Computed values

compound & space group & case & theory & K$_{0}$ [GPa] & expt. \\
\hline
SiC & P3m1 & biaxially strained by +0.75% in the (0001) plane & PBEsol & 196 & unstrained SiC (β (cubic), F-43m): bulk modulus = 224 GPa \\